DFT results

LDA predicts that the Cl(S) defect (site 1 of 3) in CdCu2SiS4 (space group Pmn21) (substitution level 1/16) (remark: doubtful: it includes the strain energy of another functional's geometry) has a substitution energy of 1.7 eV.

PBEsol+DMFT predicts that Nb substituting for Pt (site 5 of 5) in Pt5Se9Te (space group P1) (1 in 10) has a largest lasting moment of a d shell in the paramagnet of 0.136 μB and a largest instantaneous moment of a d shell of 1.709 μB.

LDA predicts that the neutral V(Ca) defect in Mn2CaNAs (space group Cmcm) (30-site supercell) (remark: doubtful) has a net spin moment of the cell of 0.343 μB and a largest spin moment on one atom of 3.491 μB.

PBEsol predicts that RbInBr2 (space group C2/c) has a transverse speed of sound in a polycrystal of 0.919 km/s and an elastic Debye temperature of 92.37 K.

WC predicts that ScNaCs2H6 (110) (space group Fm-3m) (6.3 Å thick layer) has a surface energy of 0.3 J/m².

HSE06 predicts that RuTi4 (11-20) (space group R-3m) (4.4 Å thick layer) has a work function of 4.2 eV.

r2SCAN gives the S(P) defect (next to 2 Ga and 2 In) in ordered In0.375Ga0.625P0.25Sb0.75 (space group Pmm2) (substitution level 1/4) a lattice constant a of 4.378 Å, a lattice constant b of 4.341 Å, a lattice constant c of 24.38 Å, a mean distance from the doped site to its 4 nearest neighbours of 2.608 Å and a change in volume per atom of 0.742 %.

HISS gives a sheet of CdI2 (space group R-3m) (3 layers) an electron affinity of 3.6 eV.